* AlB3N4 [Pmm2, orthorhombic]: HSEsol theoretical smallest direct gap 4.237 eV